stack of fcc aluminum (111) topped by MoSi<sub>2</sub> (110) in its C11b phase, sequence from the lowest layer up, 7:3 near-coincidence of surface cells, strains within 2.5%, 19° rotation between one crystal's close-packed rows and the next's | DFT-r2SCAN (remark: an idealized interface) | net sheet charge density of the lower Al (Bader partitioning): 6.2 e/nm² | areal net Bader charge of the upper MoSi<sub>2</sub>: -6.2 e/nm²